Calculated properties

At the DFT-PBEsol level, the (110) surface of orthorhombic K2Li2SnTe4 [Fmm2] (4.3 Å film) shows an electron affinity (EA) of 3.75 eV.

According to hybrid DFT (HSE06), a freestanding sheet of Bi3InSb2Te9 (remark: doubtful) has an electron affinity (EA) of 4.44 eV.